DFT results

| Formula | Space group | Case | Method | Remark | ¹⁴N isotropic hyperfine coupling constant [MHz] | Dipolar hyperfine coupling T of ¹⁴N (A∥ = A<sub>iso</sub> + 2T) [MHz] |
|---|---|---|---|---|---|---|
| wurtzite AlN | P6<sub>3</sub>mc | aluminum-site beryllium (BeAl), charge 0, spin 1/2, about C3v symmetry, nucleus: N with 3 Al at 1.88 to 1.89 Å, with the most spin | r2SCAN on HSE06 geometries | in a test radical the isotropic part was over 25% off the all-electron value | 43.2 | 34.3 |